DFT results

Formula, Space group, Functional, Result
tetragonal KRb₂AsO₄, I-42m, DFT-r2SCAN, principal EFG component Vzz at the O site 12.0 ×10²¹ V/m²; quadrupole asymmetry parameter for oxygen 0.16; magnitude of e²qQ/h at the O site 7.43 MHz; highest nuclear quadrupole resonance frequency of oxygen 2.22 MHz
orthorhombic CaLiNaCl₄, Imma, r2SCAN+rVV10, principal EFG component Vzz at the Na site 0.30 ×10²¹ V/m²; quadrupole asymmetry parameter for sodium 0.91; magnitude of e²qQ/h at the Na site 0.760 MHz; highest nuclear quadrupole resonance frequency of sodium 0.429 MHz; principal EFG component Vzz at the Li site -0.045 ×10²¹ V/m²; quadrupole asymmetry parameter for lithium 0.74
monoclinic FeAg₂SrF₈, P2/m, r2SCAN+U, principal EFG component Vzz at the Ag site -9.94 ×10²¹ V/m²; quadrupole asymmetry parameter for silver 0.62; principal EFG component Vzz at the Sr site 7.26 ×10²¹ V/m²; quadrupole asymmetry parameter for strontium 0.66; magnitude of e²qQ/h at the Sr site 53.6 MHz; highest nuclear quadrupole resonance frequency of strontium 8.61 MHz
monoclinic Au₄Cu₂Ba₃, C2/m, DFT-r2SCAN, principal EFG component Vzz at the Cu site 5.80 ×10²¹ V/m²; quadrupole asymmetry parameter for copper 0.07; magnitude of e²qQ/h at the Cu site 30.8 MHz; highest nuclear quadrupole resonance frequency of copper 15.4 MHz
monoclinic Zn₄Cu₂Y₃, C2/m, DFT-r2SCAN, principal EFG component Vzz at the Cu site 6.76 ×10²¹ V/m²; quadrupole asymmetry parameter for copper 0.03; magnitude of e²qQ/h at the Cu site 36.0 MHz; highest nuclear quadrupole resonance frequency of copper 18.0 MHz
orthorhombic SnIn₃RhBa, Pmma, DFT-r2SCAN, principal EFG component Vzz at the Ba site -5.33 ×10²¹ V/m²; quadrupole asymmetry parameter for barium 0.39; magnitude of e²qQ/h at the Ba site 30.4 MHz; highest nuclear quadrupole resonance frequency of barium 15.6 MHz; principal EFG component Vzz at the Rh site -1.42 ×10²¹ V/m²; quadrupole asymmetry parameter for rhodium 0.44
cubic potassium bismuthate, Pn-3, DFT-r2SCAN, principal EFG component Vzz at the Bi site 10.5 ×10²¹ V/m²; quadrupole asymmetry parameter for bismuth 0.12; magnitude of e²qQ/h at the Bi site 108 MHz; highest nuclear quadrupole resonance frequency of bismuth 17.9 MHz
orthorhombic Fe₅Mn, Cmmm, DFT-r2SCAN, principal EFG component Vzz at the Mn site 0.14 ×10²¹ V/m²; quadrupole asymmetry parameter for manganese 0.38; magnitude of e²qQ/h at the Mn site 1.08 MHz; highest nuclear quadrupole resonance frequency of manganese 0.316 MHz